* Ag2Co2O6Te (C2/m): DFT-PBEsol power reflection coefficient at 589 nm 15.46 %, optical constant n at 589 nm 2.205, 589 nm extinction coefficient 0.402, optical constant n at 193 nm 1.536, 193 nm extinction coefficient 1.297
* Hf6InGaN (P3m1): DFT-PBEsol power reflection coefficient at 589 nm 51.93 %, optical constant n at 589 nm 3.190, 589 nm extinction coefficient 2.998, optical constant n at 193 nm 1.774, 193 nm extinction coefficient 2.133
* S8SnTaV2 (P2/m): rev-vdW-DF2 power reflection coefficient at 589 nm 36.31 %, optical constant n at 589 nm 2.711, 589 nm extinction coefficient 1.804, optical constant n at 193 nm 1.802, 193 nm extinction coefficient 1.895
* S5Te3V2W2 (Pm): r²SCAN+D3(BJ) power reflection coefficient at 589 nm 40.06 %, optical constant n at 589 nm 3.815, 589 nm extinction coefficient 1.509, optical constant n at 193 nm 1.611, 193 nm extinction coefficient 1.949
* OZn, calcium-for-zinc substitution (Ca_Zn), 1/18 substitution: DFT (r2SCAN) power reflection coefficient at 589 nm 12.00 %, optical constant n at 589 nm 1.994, 589 nm extinction coefficient 0.316, optical constant n at 193 nm 2.076, 193 nm extinction coefficient 0.437
* HfTaAl4 (F-43m): DFT (LDA) power reflection coefficient at 589 nm 54.23 %, optical constant n at 589 nm 4.031, 589 nm extinction coefficient 3.150, optical constant n at 193 nm 1.341, 193 nm extinction coefficient 2.755
* Ba4S12Sn3Te (Pm): DFT-PBEsol power reflection coefficient at 589 nm 29.75 %, optical constant n at 589 nm 3.332, 589 nm extinction coefficient 0.456, optical constant n at 193 nm 1.696, 193 nm extinction coefficient 2.253
* stannite CdCu2S4Sn, niobium-for-cadmium substitution (Nb_Cd), 1/4 substitution: DFT (r2SCAN) power reflection coefficient at 589 nm 26.68 %, optical constant n at 589 nm 2.754, 589 nm extinction coefficient 0.966, optical constant n at 193 nm 2.066, 193 nm extinction coefficient 1.768